Compound  System  Method  Remark  Segregation energy from its most stable site in bulk Ru (negative if bound) (most stable site) [eV]
Ta at the (11-21)[1-100] symmetric tilt grain boundary in hcp Ru  1.19 solute atoms per nm²  DFT-PBEsol  the same calculation in r2SCAN missed its lab check  -0.34